Crystal & Symmetry & Functional & Formation energy [eV/atom] \\
\hline
TaMoN$_{2}$ & Cmc2$_{1}$, orthorhombic & PET-OMAD-S (machine-learned potential) & -0.99 \\
Ta$_{2}$V$_{2}$CN & P-3m1, trigonal & vdW-DF3-opt1 & -0.81 \\